Simulation summary

[DFT (PBEsol)] Cu4GaTe5 [R3m]: density of states within about 0.2 eV of the Fermi level = 0.549 states/eV per atom, shear modulus (Hill average) = 9.50 GPa, Young's modulus (Hill average) = 27.10 GPa, elastic constant C11 = 79.91 GPa, elastic constant C12 = 57.21 GPa, elastic constant C13 = 48.65 GPa
[Hartree-Fock] CaV2O5 [Cmcm]: volume = 14.7 Å³ per atom
[HSE06+D3] Zr4SnSe10 [C2/m]: mean spacing of the layers = 6.327 Å
[MS0] Rb2Cd2OSe2 [C2/m]: computed band gap = 1.84 eV